First-principles data

With PBEsol on HSE06 geometries, we obtain for a Nb-for-Zr substitution paired with a Ga-for-Zr substitution in m-zirconia (charge +1, spin 1/2, about C1 symmetry, nucleus: Zr with 7 O at 2.04 to 2.27 Å, 2.27 Å from the atom with the most spin) (remark: a lower, rearranged state exists; the isotropic part lacks core polarization) an axial ⁹¹Zr hyperfine coupling b (A∥ = a + 2b) of 0.43 MHz.